Calculated properties

| crystal | symmetry | system | method | remark | result |
|---|---|---|---|---|---|
| full-Heusler Ni2ZrSn | - | r²SCAN geometry | r²SCAN | - | Sharvin conductance per unit area through the (001) plane 0.528 ×10¹⁵ S/m²; Sharvin conductance per unit area through the (110) plane 0.541 ×10¹⁵ S/m²; Sharvin conductance per unit area through the (111) plane 0.565 ×10¹⁵ S/m² |
| polar Pca2₁ ZrO2 containing Sc on 6.25% of cation sites together with compensating O-site vacancies on 1.56% of O sites | - | film orientation (001), biaxial strain -1%, one Zr30Sc2O63 SQS, switching path: uniform, via Pbcm, oxygen through the cation planes | HSE06 on r2SCAN+rVV10 geometries | not checked against measurements | ΔEsw (switching barrier) 159.4 meV per formula unit |
| interstitial hydrogen in amorphous indium gallium zinc oxide (In:Ga:Zn = 3:2:1) | - | hydroxyl O bridging two Zn at 1.98 and 2.26 Å and one In at 2.11 Å, 1.55 Å between H and the next-closest O, defect in the +1 state | r²SCAN | a learned potential made the glass; this method's wavenumbers just missed their lab check | harmonic ν(O-H) 2690 cm⁻¹; O–H bond distance 1.019 Å; Bader charge on H 0.64 e |
| ZrSi2 | Cmcm | randomly distributed O interstitials, 11.8 defects per 100 lattice sites | GGA-PBEsol | - | calculated density 4.80 g/cc; (V − V_perfect)/V_perfect at equal number of lattice sites (uncertainty ≥ 0.5 pp) 8.2 % |
| surface decomposition of SiClF2* to SiClF* + F* on the Si termination of NbSi2(10-12) | - | - | harmonic transition-state theory on r2SCAN+rVV10//rev-vdW-DF2 | the same calculation in rev-vdW-DF2 missed its lab check on barriers | log₁₀ of the forward rate constant kf (s⁻¹) at 200 °C 10.3; log₁₀ of the forward rate constant kf (s⁻¹) at 300 °C 10.7; log₁₀ of the forward rate constant kf (s⁻¹) at 400 °C 11.0; log10 of the reverse reaction rate per site in s⁻¹ at unit coverages and 300 °C 12.1 |
| amorphous InGaZnO4 with 6.9 OH/nm² | - | reaction O-H* + Ru(EtCp)2 → O-Ru(EtCp)* + EtCpH (Ru(EtCp)2 = bis(ethylcyclopentadienyl)ruthenium) at a full inhibitor layer of (dimethylamino)trimethylsilane (bound by SiMe3(NMe2) + H* → SiC3H9* + C2H7N; 3.4 per nm²), lateral cell area 1.16 nm², under 10 Pa of gas | transition-state theory on rev-vdW-DF2//r2SCAN+rVV10 | not checked against measurements; crowded by its periodic images; from a constrained structure, not a true saddle; one patch of a glass that a learned potential made; the slab has a lower form; with estimated vibrations | Arrhenius activation energy at 250 °C, relative to the adsorbed state 5.15 eV; log10 of the rate constant from the adsorbed state in s⁻¹ at 250 °C -36.9 |
| C5H5 adsorbed on the Al/Ni-terminated NiAl(110) surface | - | in-plane cell area 1.64 nm² | RPBE//rev-vdW-DF2 | not checked against measurements | mean formation energy per adsorbate at 0.6 per nm², against CH4(g) and H2(g) 7.12 eV; mean formation energy per adsorbate at 1.2 per nm², against CH4(g) and H2(g) 7.20 eV; mean formation energy per adsorbate at 1.8 per nm², against CH4(g) and H2(g) 7.21 eV; mean formation energy per adsorbate at 2.4 per nm², against CH4(g) and H2(g) 7.23 eV; mean formation energy per adsorbate at 3.0 per nm², against CH4(g) and H2(g) 7.37 eV; mean formation energy per adsorbate at 4.3 per nm², against CH4(g) and H2(g) 7.57 eV |
| C at the Σ11 (113)[1-10] STGB in bcc Mo | - | solute coverage of one atom per 0.99 nm² | r²SCAN | only its sign was checked against measurements | change in Griffith work of interfacial separation per solute atom (Rice-Wang, negative if embrittling), solute at the energetically preferred site on either fracture surface 0.66 eV; areal change in separation energy caused by the solute, for the most favorable site on either fracture surface 0.11 J m-2 |
| α-cristobalite SiO2(101) at a coverage of 4.9 NH2 nm⁻² | - | band of the antisymmetric N-H stretch of weakly hydrogen-bonded NH2 bonded to Si (7 modes per cell) at the reacting site before the step N-H* + HfCl4 → N-HfCl3* + HCl, in-plane cell area of 1.6 nm² | r2SCAN+rVV10 | such values missed their lab check in r2SCAN+rVV10; one of several forms of this termination; rough for a hydrogen-bonded group | anharmonicity-corrected wavenumber (Morse model) 3434 cm⁻¹ |
| TiN(100) (clean surface) | - | C atom (bonded to 2 H, N and C; one of 3 alike) of intact adsorbed NEt3, θ = 0.86 nm⁻² | r2SCAN on r2SCAN+rVV10 geometries | - | ground-state Bader charge of C 0.34 e |
| Hf0.5Zr0.5O2 in the tetragonal P42/nmc structure with Mg replacing 3.12% of the cations, charge-balanced by vacancies on 1.56% of the O sites | - | epitaxially strained to the (111) plane of the polar phase at -2% biaxial strain, in its own lowest-energy orientation, single Zr16Hf15MgO63 SQS | r2SCAN+rVV10 | this method missed its lab check; the tetragonal cell is distorted, and is tetragonal only on average | mean static dielectric constant at fixed strain 30.8; out-of-plane static permittivity at fixed strain, fourfold axis about 55° from the film normal 32.1; ε_min^S (static, smallest principal value) 18.2; middle principal static relative permittivity at fixed strain 36.1; largest eigenvalue of the static dielectric tensor at fixed strain 38.0 |
| surface-hydroxylated (0001) α-Al2O3 (areal density of bridging OH = 15.3 nm⁻²) | - | C atom (bonded to H and 2 C; one of 5 alike) of intact adsorbed MgCp2, θ = 0.73 nm⁻² | HSE06 ΔSCF on r2SCAN+rVV10 geometries | its lab check passed, but had no case like this; partly dissociated, with a bond stretched by over 18% | binding energy Eb of the carbon 1s level with respect to the vacuum level of the surface without adsorbates (calibrated to one measured line) 287.19 eV |
| non-crystalline In–Ga–Zn oxide with [In]:[Ga]:[Zn] = 1:2:1 | - | O atom (neighbours Ga at 1.86 Å (which has 3 O), Ga at 1.89 Å (5 O), Zn at 1.93 Å (4 O); 2.48 Å from the defect) at an O vacancy (charge 0; the missing O was bonded to 2 Ga and 1 Zn; nearest metals Ga at 1.5 Å, Ga at 1.6 Å, Zn at 2.1 Å, Zn at 3.4 Å and Ga at 3.5 Å) | r²SCAN | such values missed their lab check; a learned potential made the glass; the sign means little, as η is near 1 | ¹⁷O QCC (C_Q) -5.43 MHz; electric-field-gradient (EFG) asymmetry η 1 |
| rock salt ZnO | - | under no external stress | r2SCAN+rVV10 | this method missed its lab check | total energy relative to the wurtzite structure 151.7 meV per formula unit |
| RuCp2 adsorbed on a free monolayer of h-BN | - | associative (non-dissociative) adsorption at 0.74 nm⁻² | r2SCAN+rVV10 | - | shortest adsorbate-surface H(ads)···B(surf) contact (non-bonded) 2.76 Å |
| amorphous Si3N4 with 4.3 NH2 and 4.3 NH per nm² | - | etch step (*N)2(*NH)Si(NH2) + HF(g) → (*N)2SiF(NH2)···*NH2 (HF adding across the Si-N back bond (to *NH), with a neighbouring group of the surface as the proton's relay), at the Si that starts bonded to N at 1.71, N at 1.71, N at 1.81 and N at 1.85 Å, 1.16 nm² cell | rev-vdW-DF2//r2SCAN+rVV10 | not checked against measurements; one patch of a glass that a learned potential made; one site of one small amorphous model; the surface is metastable, as it has a lower form | ΔE_ads prior to reaction (< 0 when bound) -0.84 eV |